According to MACE-MPA-0+D3(BJ) (machine-learned potential), In$_2$GaP$_3$(11-20) in P3m1, no. 156 (6.1 Å film) has a surface energy of 0.8 J/m².